Computed values

Calculations on an O atom (bonded to 1 In and 2 Zn at 1.80 to 2.12 Å) in InGaZnO4 in a low-density amorphous state at 4.75 g/cm³ (defect-free, melt-quenched sample 7) with LAK on r2SCAN geometries (remark: such values missed their lab check; a learned potential made the glass; the sign means little, as η is near 1) yield a C_Q(¹⁷O) of -4.64 MHz.